Relaxed structures from a DFT study of Ru(Me-amd)2(CO)2 adsorbed on Ru(10-15) precovered with 17.7 Si per nm²

They can include metastable forms and reference structures, such as a clean host or a free molecule. Learned potentials proposed many of the starting structures, and made any amorphous part.

A slab (C10H18N4O2Ru101Si30), relaxed in rev-vdW-DF2 with the first 50 atoms held:
165
Lattice="14.2115 0 0 -6.4626 11.9131 0 0 0 27.5" pbc="T T F"
Ru 7.378 0.919 6
Ru 6.086 3.301 6
Ru 4.793 5.684 6
Ru 3.501 8.067 6
Ru 2.208 10.449 6
Ru 0.273 0.148 6.134
Ru -1.02 2.53 6.134
Ru -2.312 4.913 6.134
Ru -3.605 7.296 6.134
Ru -4.897 9.678 6.134
Ru 4.793 1.058 6.803
Ru 3.501 3.441 6.803
Ru 2.208 5.824 6.803
Ru 0.916 8.206 6.803
Ru -0.377 10.589 6.803
Ru 11.899 0.287 6.937
Ru 10.607 2.67 6.937
Ru 9.314 5.053 6.937
Ru 8.022 7.435 6.937
Ru 6.729 9.818 6.937
Ru 2.208 1.198 7.607
Ru 0.916 3.581 7.607
Ru -0.377 5.963 7.607
Ru -1.669 8.346 7.607
Ru -2.962 10.729 7.607
Ru 9.314 0.427 7.741
Ru 8.022 2.81 7.741
Ru 6.729 5.192 7.741
Ru 5.437 7.575 7.741
Ru 4.144 9.957 7.741
Ru -0.377 1.338 8.41
Ru -1.669 3.72 8.41
Ru -2.962 6.103 8.41
Ru -4.254 8.485 8.41
Ru -5.547 10.868 8.41
Ru 6.729 0.567 8.544
Ru 5.437 2.949 8.544
Ru 4.144 5.332 8.544
Ru 2.852 7.714 8.544
Ru 1.559 10.097 8.544
Ru 11.25 1.477 9.214
Ru 9.957 3.86 9.214
Ru 8.665 6.242 9.214
Ru 7.372 8.625 9.214
Ru 6.08 11.008 9.214
Ru 4.144 0.706 9.348
Ru 2.852 3.089 9.348
Ru 1.559 5.471 9.348
Ru 0.267 7.854 9.348
Ru -1.026 10.237 9.348
Ru 8.629 1.601 9.98
Ru 7.345 3.981 10.001
Ru 6.048 6.361 9.99
Ru 4.751 8.759 9.995
Ru 3.475 11.132 10.001
Ru 1.564 0.837 10.128
Ru 0.277 3.236 10.117
Ru -1.02 5.62 10.125
Ru -2.315 7.988 10.135
Ru -3.6 10.383 10.14
Ru 6.061 1.741 10.835
Ru 4.774 4.139 10.848
Ru 3.476 6.518 10.837
Ru 2.201 8.894 10.823
Ru 0.893 11.281 10.843
Ru 11.876 3.38 10.943
Ru 13.181 0.953 10.958
Ru 10.577 5.746 10.953
Ru 9.301 8.112 10.951
Ru 7.992 10.525 10.966
Ru 3.504 1.901 11.575
Ru 2.216 4.29 11.578
Ru 0.938 6.665 11.581
Ru 6.681 8.252 11.629
Ru -0.377 9.055 11.565
Ru -1.655 11.433 11.621
Ru 10.544 1.122 11.656
Ru 9.287 3.467 11.667
Ru 7.97 5.876 11.656
Ru 5.42 10.643 11.69
Ru 0.886 2.036 12.414
Ru -0.384 4.421 12.417
Ru -1.69 6.771 12.481
Ru -2.984 9.169 12.457
Ru -4.274 11.557 12.495
Ru 8.001 1.257 12.581
Ru 6.733 3.666 12.702
Ru 5.449 6.042 12.664
Ru 4.176 8.431 12.684
Ru 2.883 10.811 12.674
Ru 12.501 2.179 13.183
Ru 8.58 9.261 13.214
Ru 11.227 4.545 13.31
Ru 9.846 6.908 13.303
Ru 1.539 8.52 13.421
Ru 7.323 11.69 13.438
Ru 4.078 3.802 13.459
Ru 0.25 10.874 13.593
Si 11.35 0.107 13.71
Ru 5.337 1.398 13.675
Si 8.832 4.708 13.68
Si 10.124 2.401 13.805
Si 7.414 7.187 13.771
Si -1.052 8.633 13.842
Si 6.215 9.471 13.765
Si 2.73 1.547 13.87
Si 1.577 3.98 13.924
Si 0.316 6.302 13.91
Ru 2.735 6.132 13.952
Si -2.383 11.009 13.952
Si 8.577 0.014 14.641
Si 0.152 1.923 14.742
Si 7.26 2.377 14.651
Si 6.461 4.99 14.706
Si 4.845 7.328 14.74
Si 3.448 9.622 14.716
Si -1.018 3.998 14.78
Si -2.465 6.571 14.821
Si -3.743 8.744 14.807
Si -4.894 10.913 14.803
Si 4.089 2.399 15.481
Si 4.237 5.062 15.504
Si -0.777 11.852 15.46
Si 8.597 6.068 15.631
Si 0.276 9.238 15.596
Si 5.695 10.899 15.607
Si 2.242 7.804 15.71
Si 9.234 1.909 15.996
Si 11.274 4.609 15.997
Si 0.018 0.073 16.192
N 5.671 0.066 17.233
N 4.181 4.856 17.449
H 6.09 6.787 17.539
H 1.301 11.871 17.498
C 1.944 2.922 17.722
H -1.51 9.565 17.678
O 0.821 3.2 17.759
H 2.322 5.767 17.837
H -3.249 9.899 17.809
Ru 3.792 2.789 17.911
C 5.532 4.771 17.948
H 3.697 6.893 17.916
C -1.994 11.646 17.902
H 7.507 2.294 18.007
C 0.386 11.542 18.01
N 5.837 3.532 18.132
H 0.442 10.445 18.128
C 3.365 5.872 18.158
C -2.256 10.189 18.188
N 3.658 0.672 18.284
H 7.373 5.824 18.313
C 6.293 6.002 18.285
H -4.794 11.863 18.281
C 7.094 3.069 18.668
H 7.84 3.87 18.762
H 6.816 0.1 19.006
C 2.45 0.245 19.006
H 3.426 5.707 19.245
H 5.973 6.378 19.273
H -2.231 9.967 19.267
H 2.061 1.076 19.6
H 6.917 2.617 19.657
H -3.813 11.311 19.674
C 3.617 3.095 19.811
O 3.485 3.253 20.949

A slab (C10H18N4O2Ru101Si30), relaxed in rev-vdW-DF2 with the first 50 atoms held:
165
Lattice="14.2115 0 0 -6.4626 11.9131 0 0 0 27.5" pbc="T T F"
Ru 7.378 0.919 6
Ru 6.086 3.301 6
Ru 4.793 5.684 6
Ru 3.501 8.067 6
Ru 2.208 10.449 6
Ru 0.273 0.148 6.134
Ru -1.02 2.53 6.134
Ru -2.312 4.913 6.134
Ru -3.605 7.296 6.134
Ru -4.897 9.678 6.134
Ru 4.793 1.058 6.803
Ru 3.501 3.441 6.803
Ru 2.208 5.824 6.803
Ru 0.916 8.206 6.803
Ru -0.377 10.589 6.803
Ru 11.899 0.287 6.937
Ru 10.607 2.67 6.937
Ru 9.314 5.053 6.937
Ru 8.022 7.435 6.937
Ru 6.729 9.818 6.937
Ru 2.208 1.198 7.607
Ru 0.916 3.581 7.607
Ru -0.377 5.963 7.607
Ru -1.669 8.346 7.607
Ru -2.962 10.729 7.607
Ru 9.314 0.427 7.741
Ru 8.022 2.81 7.741
Ru 6.729 5.192 7.741
Ru 5.437 7.575 7.741
Ru 4.144 9.957 7.741
Ru -0.377 1.338 8.41
Ru -1.669 3.72 8.41
Ru -2.962 6.103 8.41
Ru -4.254 8.485 8.41
Ru -5.547 10.868 8.41
Ru 6.729 0.567 8.544
Ru 5.437 2.949 8.544
Ru 4.144 5.332 8.544
Ru 2.852 7.714 8.544
Ru 1.559 10.097 8.544
Ru 11.25 1.477 9.214
Ru 9.957 3.86 9.214
Ru 8.665 6.242 9.214
Ru 7.372 8.625 9.214
Ru 6.08 11.008 9.214
Ru 4.144 0.706 9.348
Ru 2.852 3.089 9.348
Ru 1.559 5.471 9.348
Ru 0.267 7.854 9.348
Ru -1.026 10.237 9.348
Ru 8.629 1.599 9.983
Ru 7.348 3.985 10.004
Ru 6.058 6.362 9.986
Ru 4.756 8.762 9.994
Ru 3.476 11.132 10.001
Ru 1.552 0.838 10.123
Ru 0.274 3.235 10.124
Ru -1.022 5.621 10.126
Ru -2.304 7.992 10.14
Ru -3.601 10.384 10.132
Ru 6.068 1.741 10.812
Ru 4.768 4.138 10.831
Ru 3.481 6.514 10.827
Ru 2.192 8.907 10.847
Ru 0.888 11.274 10.833
Ru 11.869 3.378 10.943
Ru 9.301 8.122 10.941
Ru 13.181 0.954 10.964
Ru 10.587 5.736 10.954
Ru 7.988 10.518 10.973
Ru 3.485 1.9 11.55
Ru 2.214 4.284 11.579
Ru 0.934 6.68 11.576
Ru 6.686 8.242 11.642
Ru -0.373 9.056 11.598
Ru -1.657 11.436 11.598
Ru 10.546 1.126 11.655
Ru 9.27 3.463 11.686
Ru 7.973 5.873 11.667
Ru 5.423 10.642 11.695
Ru 0.887 2.033 12.424
Ru -0.39 4.416 12.423
Ru -2.981 9.184 12.438
Ru -1.681 6.784 12.508
Ru -4.281 11.557 12.463
Ru 7.993 1.246 12.596
Ru 5.452 6.02 12.639
Ru 4.175 8.43 12.63
Ru 6.723 3.652 12.695
Ru 2.888 10.811 12.712
Ru 12.492 2.18 13.194
Ru 9.879 6.915 13.224
Ru 8.604 9.253 13.238
Ru 11.195 4.538 13.32
Ru 4.099 3.771 13.439
Ru 5.356 1.401 13.477
Ru 1.569 8.528 13.456
Ru 7.331 11.682 13.459
Si 11.353 0.118 13.705
Si 8.793 4.745 13.747
Si 2.779 1.558 13.842
Si 10.095 2.39 13.839
Ru 2.751 6.108 13.833
Si 7.468 7.137 13.812
Si 6.241 9.444 13.768
Ru 0.122 10.872 13.807
Si 1.574 3.956 13.925
Si 0.329 6.3 13.879
Si -1.124 8.66 13.93
Si -2.34 11.11 13.943
Si 7.254 2.367 14.646
Si 4.877 7.216 14.649
Si 0.139 1.905 14.748
Si 6.19 4.894 14.746
Si 3.691 9.711 14.69
Si 2.076 11.911 14.675
Si -1.035 4 14.779
Si -2.506 6.56 14.819
Si -3.72 8.727 14.767
Si -4.773 10.925 14.801
Si 0.466 9.24 15.499
Si 4.06 2.245 15.601
Si 3.903 4.959 15.565
Si 2.593 7.777 15.565
Si 5.806 10.957 15.593
Si 5.85 0.434 15.684
Si 8.22 5.859 15.785
Si 11.229 4.592 15.979
Si 9.173 1.895 16.062
Si 0.167 0.08 16.26
H -1.85 8.491 17.129
H 2.094 2.773 17.326
H -0.698 6.489 17.286
N 0.109 9.24 17.267
H -1.799 10.259 17.302
N 3.319 5.21 17.427
H 0.427 3.35 17.566
C -1.322 9.315 17.626
C 1.929 4.883 17.676
N 1.251 5.971 17.822
C 4.684 7.942 17.849
C 1.468 3.483 17.887
Ru 2.924 7.324 17.932
O 5.808 8.222 17.887
H 4.305 3.417 18.095
C -0.16 6.031 18.13
C 1.014 9.837 18.137
H 5.258 4.923 18.203
H 4.013 10.387 18.239
C 4.258 4.49 18.339
H -0.599 5.043 18.326
N 2.206 9.327 18.324
H 7.595 0.054 18.449
H -1.442 9.201 18.713
H -0.48 11.308 18.671
C 0.579 11.102 18.847
H 1.536 3.224 18.959
H -0.299 6.677 19.011
C 3.22 10.168 18.973
H 2.83 11.124 19.334
H 3.943 4.624 19.383
C 3.057 7.052 19.843
H 3.676 9.63 19.815
H 0.763 11.041 19.93
O 3.117 6.987 20.997

A slab (C10H18N4O2Ru101Si30), relaxed in rev-vdW-DF2 with the first 50 atoms held:
165
Lattice="14.2115 0 0 -6.4626 11.9131 0 0 0 27.5" pbc="T T F"
Ru 7.378 0.919 6
Ru 6.086 3.301 6
Ru 4.793 5.684 6
Ru 3.501 8.067 6
Ru 2.208 10.449 6
Ru 0.273 0.148 6.134
Ru -1.02 2.53 6.134
Ru -2.312 4.913 6.134
Ru -3.605 7.296 6.134
Ru -4.897 9.678 6.134
Ru 4.793 1.058 6.803
Ru 3.501 3.441 6.803
Ru 2.208 5.824 6.803
Ru 0.916 8.206 6.803
Ru -0.377 10.589 6.803
Ru 11.899 0.287 6.937
Ru 10.607 2.67 6.937
Ru 9.314 5.053 6.937
Ru 8.022 7.435 6.937
Ru 6.729 9.818 6.937
Ru 2.208 1.198 7.607
Ru 0.916 3.581 7.607
Ru -0.377 5.963 7.607
Ru -1.669 8.346 7.607
Ru -2.962 10.729 7.607
Ru 9.314 0.427 7.741
Ru 8.022 2.81 7.741
Ru 6.729 5.192 7.741
Ru 5.437 7.575 7.741
Ru 4.144 9.957 7.741
Ru -0.377 1.338 8.41
Ru -1.669 3.72 8.41
Ru -2.962 6.103 8.41
Ru -4.254 8.485 8.41
Ru -5.547 10.868 8.41
Ru 6.729 0.567 8.544
Ru 5.437 2.949 8.544
Ru 4.144 5.332 8.544
Ru 2.852 7.714 8.544
Ru 1.559 10.097 8.544
Ru 11.25 1.477 9.214
Ru 9.957 3.86 9.214
Ru 8.665 6.242 9.214
Ru 7.372 8.625 9.214
Ru 6.08 11.008 9.214
Ru 4.144 0.706 9.348
Ru 2.852 3.089 9.348
Ru 1.559 5.471 9.348
Ru 0.267 7.854 9.348
Ru -1.026 10.237 9.348
Ru 8.631 1.602 10.011
Ru 7.351 3.982 9.998
Ru 6.05 6.361 9.989
Ru 4.751 8.763 9.991
Ru 3.475 11.131 10.002
Ru 1.56 0.836 10.133
Ru 0.279 3.231 10.13
Ru -1.019 5.619 10.132
Ru -2.312 7.986 10.135
Ru -3.624 10.376 10.138
Ru 6.083 1.745 10.814
Ru 4.767 4.139 10.837
Ru 3.478 6.519 10.839
Ru 2.191 8.89 10.836
Ru 0.916 11.293 10.828
Ru 13.184 0.958 10.969
Ru 11.879 3.379 10.954
Ru 10.582 5.75 10.966
Ru 9.299 8.111 10.951
Ru 7.989 10.527 10.966
Ru 3.492 1.897 11.566
Ru 2.215 4.286 11.582
Ru 0.929 6.659 11.58
Ru 6.674 8.247 11.633
Ru -0.388 9.046 11.568
Ru -1.7 11.411 11.558
Ru 10.559 1.119 11.66
Ru 9.291 3.485 11.673
Ru 7.973 5.878 11.662
Ru 5.416 10.643 11.698
Ru 0.903 2.026 12.439
Ru -0.38 4.421 12.442
Ru -2.976 9.165 12.443
Ru -1.687 6.796 12.487
Ru -4.279 11.567 12.518
Ru 5.442 6.037 12.639
Ru 8.018 1.268 12.689
Ru 6.72 3.647 12.663
Ru 4.149 8.418 12.657
Ru 2.867 10.801 12.694
Ru 12.5 2.18 13.205
Ru 8.569 9.26 13.203
Ru 11.231 4.563 13.321
Ru 9.853 6.921 13.321
Ru 5.393 1.351 13.382
Ru 0.206 10.935 13.384
Ru 4.103 3.766 13.472
Ru 1.481 8.519 13.485
Ru 7.314 11.7 13.45
Si 11.321 0.099 13.721
Si 8.819 4.719 13.699
Si 10.12 2.413 13.789
Si 7.408 7.167 13.789
Si 6.21 9.454 13.772
Si 2.852 1.569 13.92
Si 1.605 3.947 13.93
Ru 2.779 6.107 13.897
Si 0.328 6.302 13.911
Si -1.012 8.696 13.942
Si -2.364 11.024 13.902
Si 6.371 4.937 14.707
Si 4.844 7.33 14.704
Si 0.167 1.928 14.769
Si 6.974 2.443 14.756
Si -1.032 4 14.796
Si -2.426 6.647 14.839
Si -3.724 8.779 14.784
Si 3.41 9.558 14.754
Si -4.924 10.905 14.805
Si 2.01 11.679 14.772
Si 4.461 2.262 15.54
Si 4.165 5.091 15.559
Si 0.527 9.73 15.573
Si 5.784 10.93 15.589
Si -1.032 11.794 15.637
Si 8.484 6.017 15.684
Si 2.219 7.628 15.667
Si 9.024 1.831 15.848
Si 11.266 4.683 15.989
Si 0.091 0.1 16.274
N 4.006 4.888 17.332
H 5.677 7.212 17.487
H -0.287 5.264 17.598
H 2.054 2.439 17.652
H 6.061 5.055 17.748
H 5.468 3.386 17.858
C 2.779 4.462 17.854
N 1.787 5.301 17.904
H 0.38 3.682 18.011
C 0.064 7.637 18.013
C 5.208 4.441 18.061
Ru 1.919 7.486 18.111
O -1.078 7.836 18.068
C 0.461 4.756 18.218
N 3.998 8.192 18.277
N 2.275 9.521 18.302
H 3.628 2.559 18.436
C 2.651 3.044 18.356
C 5.357 7.733 18.405
H 0.455 10.531 18.407
H 4.106 11.519 18.399
C 3.599 9.438 18.487
H 6.061 8.563 18.571
H 1.876 11.567 18.631
H 5.495 10.46 18.729
C 1.457 10.572 18.857
C 4.427 10.608 18.924
H 5.053 4.582 19.141
H 2.149 3.013 19.334
H 0.212 4.941 19.276
H 5.458 7.031 19.25
C 1.876 7.177 19.998
H 1.344 10.481 19.956
H 4.296 10.782 20.006
O 1.836 6.889 21.118

A slab (C10H18N4O2Ru101Si30), relaxed in rev-vdW-DF2 with the first 50 atoms held:
165
Lattice="14.2115 0 0 -6.4626 11.9131 0 0 0 27.5" pbc="T T F"
Ru 7.378 0.919 6
Ru 6.086 3.301 6
Ru 4.793 5.684 6
Ru 3.501 8.067 6
Ru 2.208 10.449 6
Ru 0.273 0.148 6.134
Ru -1.02 2.53 6.134
Ru -2.312 4.913 6.134
Ru -3.605 7.296 6.134
Ru -4.897 9.678 6.134
Ru 4.793 1.058 6.803
Ru 3.501 3.441 6.803
Ru 2.208 5.824 6.803
Ru 0.916 8.206 6.803
Ru -0.377 10.589 6.803
Ru 11.899 0.287 6.937
Ru 10.607 2.67 6.937
Ru 9.314 5.053 6.937
Ru 8.022 7.435 6.937
Ru 6.729 9.818 6.937
Ru 2.208 1.198 7.607
Ru 0.916 3.581 7.607
Ru -0.377 5.963 7.607
Ru -1.669 8.346 7.607
Ru -2.962 10.729 7.607
Ru 9.314 0.427 7.741
Ru 8.022 2.81 7.741
Ru 6.729 5.192 7.741
Ru 5.437 7.575 7.741
Ru 4.144 9.957 7.741
Ru -0.377 1.338 8.41
Ru -1.669 3.72 8.41
Ru -2.962 6.103 8.41
Ru -4.254 8.485 8.41
Ru -5.547 10.868 8.41
Ru 6.729 0.567 8.544
Ru 5.437 2.949 8.544
Ru 4.144 5.332 8.544
Ru 2.852 7.714 8.544
Ru 1.559 10.097 8.544
Ru 11.25 1.477 9.214
Ru 9.957 3.86 9.214
Ru 8.665 6.242 9.214
Ru 7.372 8.625 9.214
Ru 6.08 11.008 9.214
Ru 4.144 0.706 9.348
Ru 2.852 3.089 9.348
Ru 1.559 5.471 9.348
Ru 0.267 7.854 9.348
Ru -1.026 10.237 9.348
Ru 8.62 1.587 10.004
Ru 7.343 3.98 9.983
Ru 6.038 6.362 9.992
Ru 4.747 8.761 9.997
Ru 3.471 11.117 10.001
Ru 1.553 0.84 10.134
Ru 0.28 3.221 10.116
Ru -1.042 5.63 10.14
Ru -2.323 7.966 10.149
Ru -3.621 10.379 10.132
Ru 6.083 1.744 10.841
Ru 4.778 4.145 10.813
Ru 2.198 8.901 10.823
Ru 0.91 11.29 10.848
Ru 3.47 6.519 10.86
Ru 13.18 0.962 10.976
Ru 11.864 3.378 10.951
Ru 10.568 5.74 10.985
Ru 9.301 8.097 10.957
Ru 7.99 10.527 10.97
Ru 10.564 1.1 11.636
Ru 3.479 1.889 11.557
Ru 9.308 3.464 11.626
Ru 2.205 4.283 11.572
Ru 7.984 5.91 11.639
Ru 0.883 6.646 11.597
Ru 6.675 8.262 11.624
Ru -0.413 9.027 11.579
Ru -1.7 11.404 11.563
Ru 5.416 10.648 11.701
Ru -0.404 4.419 12.381
Ru -2.984 9.161 12.43
Ru 0.898 2.029 12.463
Ru -4.274 11.568 12.507
Ru -1.704 6.78 12.631
Ru 7.99 1.267 12.706
Ru 6.694 3.634 12.667
Ru 5.466 6.036 12.678
Ru 4.154 8.43 12.676
Ru 2.874 10.801 12.715
Ru 12.506 2.172 13.222
Ru 8.575 9.278 13.209
Ru 5.363 1.369 13.403
Ru 4.116 3.78 13.394
Ru 1.503 8.534 13.383
Ru 0.204 10.916 13.427
Si 8.743 4.669 13.508
Ru 7.322 11.699 13.456
Si 11.323 0.079 13.736
Si 10.097 2.33 13.662
Ru 11.191 4.478 13.715
Ru 2.793 6.115 13.667
Ru 9.735 6.89 13.682
Si 7.345 7.204 13.743
Si 6.199 9.467 13.782
Si 2.86 1.593 13.908
Si 1.614 3.963 13.889
Si -2.342 11.059 13.914
Si 0.306 6.297 14.008
Si -1.043 8.692 13.968
Si -0.905 4.117 14.74
Si 4.754 7.251 14.739
Si 0.124 1.939 14.781
Si 6.286 4.948 14.776
Si -3.674 8.847 14.761
Si 3.322 9.408 14.806
Si -4.882 10.93 14.787
Si 2.024 11.526 14.846
Si 6.73 2.537 14.888
Si -2.539 6.419 15.09
Si 8.855 1.849 15.648
Si 3.962 4.957 15.61
Si 1.957 7.399 15.649
Si 0.51 9.587 15.611
Si 5.796 10.922 15.616
Si -0.93 11.873 15.605
Si 4.255 2.393 15.661
Si 8.503 5.947 15.663
Si 9.987 4.14 15.788
Si 0.12 0.101 16.241
H 0.522 5.182 17.277
N 8.138 6.731 17.271
H 11.595 1.62 17.397
H -2.628 9.44 17.435
H 6.002 6.913 17.504
N 10.632 4.198 17.573
N -4.113 7.959 17.634
H 6.667 5.282 17.663
Ru -2.648 6.323 17.68
C 11.931 3.68 17.827
N -1.426 4.649 17.799
C 8.79 7.831 17.757
H 0.368 3.515 17.907
C 6.86 6.34 17.894
C -1.259 7.509 17.943
H 8.031 9.837 17.854
H -4.205 10.096 17.86
C 0.005 4.546 18.012
C -3.528 9.25 18.033
H -1.004 1.967 18.083
C 12.147 2.242 18.122
H 8.68 4.301 18.34
O -0.334 8.107 18.303
H 9.378 2.661 18.393
C 7.971 8.9 18.434
C 9.6 3.733 18.527
H 6.913 8.636 18.497
H 0.244 4.924 19.02
H 6.918 6.444 18.987
H 11.761 1.994 19.125
H -3.244 9.233 19.101
H 8.356 9.119 19.442
H 9.93 3.917 19.561
C -3.002 6.338 19.558
O -3.227 6.476 20.685

A slab (Ru100Si30), relaxed in rev-vdW-DF2 with the first 50 atoms held:
130
Lattice="14.2115 0 0 -6.4626 11.9131 0 0 0 27.5" pbc="T T F"
Ru 7.378 0.919 6
Ru 6.086 3.301 6
Ru 4.793 5.684 6
Ru 3.501 8.067 6
Ru 2.208 10.449 6
Ru 0.273 0.148 6.134
Ru -1.02 2.53 6.134
Ru -2.312 4.913 6.134
Ru -3.605 7.296 6.134
Ru -4.897 9.678 6.134
Ru 4.793 1.058 6.803
Ru 3.501 3.441 6.803
Ru 2.208 5.824 6.803
Ru 0.916 8.206 6.803
Ru -0.377 10.589 6.803
Ru 11.899 0.287 6.937
Ru 10.607 2.67 6.937
Ru 9.314 5.053 6.937
Ru 8.022 7.435 6.937
Ru 6.729 9.818 6.937
Ru 2.208 1.198 7.607
Ru 0.916 3.581 7.607
Ru -0.377 5.963 7.607
Ru -1.669 8.346 7.607
Ru -2.962 10.729 7.607
Ru 9.314 0.427 7.741
Ru 8.022 2.81 7.741
Ru 6.729 5.192 7.741
Ru 5.437 7.575 7.741
Ru 4.144 9.957 7.741
Ru -0.377 1.338 8.41
Ru -1.669 3.72 8.41
Ru -2.962 6.103 8.41
Ru -4.254 8.485 8.41
Ru -5.547 10.868 8.41
Ru 6.729 0.567 8.544
Ru 5.437 2.949 8.544
Ru 4.144 5.332 8.544
Ru 2.852 7.714 8.544
Ru 1.559 10.097 8.544
Ru 11.25 1.477 9.214
Ru 9.957 3.86 9.214
Ru 8.665 6.242 9.214
Ru 7.372 8.625 9.214
Ru 6.08 11.008 9.214
Ru 4.144 0.706 9.348
Ru 2.852 3.089 9.348
Ru 1.559 5.471 9.348
Ru 0.267 7.854 9.348
Ru -1.026 10.237 9.348
Ru 8.627 1.6 10.019
Ru 7.351 3.979 9.998
Ru 6.046 6.365 9.992
Ru 4.754 8.759 9.994
Ru 3.473 11.133 10.003
Ru 1.555 0.836 10.135
Ru 0.28 3.228 10.134
Ru -1.022 5.621 10.133
Ru -2.315 7.985 10.137
Ru -3.62 10.379 10.144
Ru 6.083 1.738 10.825
Ru 4.778 4.145 10.812
Ru 3.473 6.515 10.846
Ru 2.203 8.897 10.824
Ru 0.909 11.298 10.842
Ru 9.301 8.116 10.95
Ru 13.182 0.961 10.97
Ru 11.875 3.379 10.951
Ru 10.585 5.746 10.966
Ru 7.993 10.526 10.973
Ru 3.479 1.888 11.558
Ru 2.212 4.282 11.579
Ru 0.925 6.659 11.574
Ru 6.683 8.25 11.633
Ru -0.396 9.039 11.563
Ru -1.696 11.413 11.565
Ru 10.559 1.119 11.656
Ru 9.289 3.488 11.672
Ru 7.973 5.876 11.658
Ru 5.417 10.643 11.694
Ru -0.39 4.418 12.437
Ru 0.903 2.027 12.457
Ru -1.686 6.797 12.509
Ru -2.972 9.171 12.453
Ru -4.271 11.568 12.53
Ru 6.712 3.642 12.64
Ru 5.454 6.04 12.652
Ru 4.167 8.426 12.668
Ru 2.861 10.801 12.68
Ru 8.02 1.273 12.761
Ru 12.493 2.179 13.207
Ru 8.57 9.249 13.216
Ru 11.222 4.556 13.329
Ru 9.851 6.914 13.292
Ru 5.36 1.361 13.395
Ru 4.122 3.784 13.389
Ru 1.522 8.519 13.408
Ru 0.191 10.899 13.407
Ru 7.308 11.687 13.448
Si 11.321 0.092 13.718
Si 8.792 4.718 13.706
Si 10.115 2.411 13.772
Ru 2.758 6.098 13.792
Si 7.413 7.147 13.793
Si 6.199 9.439 13.78
Si 2.86 1.594 13.917
Si 1.593 3.949 13.931
Si 0.331 6.309 13.906
Si -0.994 8.684 13.941
Si -2.346 11.043 13.944
Si 6.276 4.919 14.72
Si 4.76 7.236 14.731
Si 3.413 9.544 14.739
Si 0.136 1.912 14.775
Si 6.846 2.485 14.808
Si -1.018 4.005 14.802
Si -2.47 6.623 14.844
Si -3.722 8.771 14.779
Si -4.917 10.901 14.809
Si 1.959 11.577 14.811
Si 4.297 2.358 15.641
Si 4.011 4.88 15.649
Si 0.503 9.526 15.64
Si 5.766 10.918 15.597
Si -0.903 11.874 15.615
Si 8.921 1.785 15.743
Si 8.408 5.976 15.701
Si 2.242 7.636 15.715
Si 11.295 4.669 16.026
Si 0.076 0.083 16.26
